DFT results

Compound  Space group  Functional  Result
Fe3Al9Si  #194  r2SCAN  largest sphere-integrated spin magnetic moment 1.30 μ_B
PdCu3Au3  #148  r2SCAN  closest Cu–Au contact distance 2.61 angstrom; closest Pd–Cu contact distance 2.62 angstrom
Na2Sr3Cl8  #12  r2SCAN+rVV10  energy spacing of the two uppermost valence bands 0.01 eV
Ba5Ta2O9Cl2  #194  r2SCAN  K0 55 GPa
LaMg6Ga2  P4/mmm  r2SCAN  average volume per atom 22.8 Å³/atom
NaTl2In3I6  C2/m  r2SCAN+rVV10  formation energy from the elements -0.71 eV/atom
SrCu2Zn  #59  r2SCAN  interband imaginary permittivity ε″ at 3 eV 4.4; interband imaginary permittivity ε″ at 5 eV 4.4
La3Ga4Ge4  #71  r2SCAN  n(Ga 4p) per atom summed over filled states 2.0; barycentre of the filled part of the Ga 4p band referenced to the Fermi energy -3.91 eV; n(Ge 4s) per atom summed over filled states 1.3; barycentre of the filled part of the Ge 4s band referenced to the Fermi energy -8.89 eV; n(Ge 4p) per atom summed over filled states 2.7; barycentre of the filled part of the Ge 4p band referenced to the Fermi energy -3.55 eV
PdPt2Au9  #123  r2SCAN  density of states at the Fermi level with spin-orbit coupling 0.39 per eV per atom
Ba2Pd2Zn  #71  r2SCAN  n(Ba 5p) per atom summed over filled states 6.0; barycentre of the filled part of the Ba 5p band referenced to the Fermi energy -14.12 eV; n(Pd 4d) per atom summed over filled states 9.6; barycentre of the filled part of the Pd 4d band referenced to the Fermi energy -2.90 eV; n(Zn 3d) per atom summed over filled states 10; barycentre of the filled part of the Zn 3d band referenced to the Fermi energy -7.35 eV
La5Au4In  #123  r2SCAN  ħω_p (intraband, unscreened) 4.25 eV; minimum unscreened ħω_p over polarizations 4.05 eV; energy of the lowest-lying plasmon 10.71 eV; plasmonic quality factor −ε1/ε2 at 633 nm 0.33; solar absorptivity of the opaque material 38 %; luminous transmittance T_lum for a 10 nm thin film 30 %
Hf6ON  P-31c  r2SCAN  formation energy from the elements -1.25 eV/atom
Ba2Ga3Al  Fmmm  r2SCAN  spectral position of the reflectivity minimum 610 nm; reflectance at the dip 23 %
C15H20Cl2SiZr  P-1  r2SCAN+rVV10  n(Zr 4d) per atom summed over filled states 2.4; n(Si 3p) per atom summed over filled states 1.9; n(C 2p) per atom summed over filled states 3.2; n(H 1s) per atom summed over filled states 0.7; mean energy of the filled hydrogen 1s states measured from the valence band edge -5.15 eV; n(Cl 3p) per atom summed over filled states 5.5
Cs2KAg2Br7  #139  r2SCAN+rVV10  Re(ε) at 633 nm -0.05; imaginary part of the dielectric constant at a wavelength of 633 nm 1.1
Ba5AlAt5  #12  r2SCAN+rVV10  formation energy from the elements -1.28 eV/atom
Mg2ZnGa2  #38  r2SCAN  n(Zn 3d) per atom summed over filled states 10; barycentre of the filled part of the Zn 3d band referenced to the Fermi energy -7.89 eV; n(Ga 4s) per atom summed over filled states 1.5; barycentre of the filled part of the Ga 4s band referenced to the Fermi energy -6.30 eV; n(Ga 4p) per atom summed over filled states 3.0; barycentre of the filled part of the Ga 4p band referenced to the Fermi energy -3.29 eV
Na2UHf2Te6  #12  r2SCAN+rVV10  plasma energy 2.02 eV; root-mean-square Fermi velocity 3.67 ×10⁵ m/s; ρλ 46.7 ×10⁻¹⁶ Ω m²; plasma frequency along the direction where it is lowest 0.84 eV; maximum Drude plasma frequency 2.41 eV; electrical resistivity times electron mean free path (ρ·λ) for transport along the best axis 33.5 ×10⁻¹⁶ Ω m²
K3ScSb2Se6  C2/m  r2SCAN+rVV10  formation energy from the elements -1.16 eV/atom
ZrGeCl6  #12  r2SCAN+rVV10  n(Zr 4d) per atom summed over filled states 2.4; n(Ge 4s) per atom summed over filled states 1.9; mean energy of the filled germanium 4s states measured from the valence band edge -5.79 eV; n(Ge 4p) per atom summed over filled states 1.5; n(Cl 3p) per atom summed over filled states 5.4; mean energy of the filled chlorine 3p states measured from the valence band edge -2.61 eV
Tl2UBr5Cl  #107  HSE06  calculated Eg^dir 3.10 eV
Sr2Ag4Sn3Ge  #115  r2SCAN  average Bader charge of Sr 1.43 e; average Bader charge of Ag -0.51 e; average Bader charge of Sn -0.16 e; average Bader charge of Ge -0.31 e
HfPdGe  #11  r2SCAN  average Bader volume of Hf 14.1 Å3; average Bader volume of Pd 18.2 Å3; average Bader volume of Ge 18.0 Å3
Li3PdF6  #148  r2SCAN  total magnetic moment per atom 0.10 μB per atom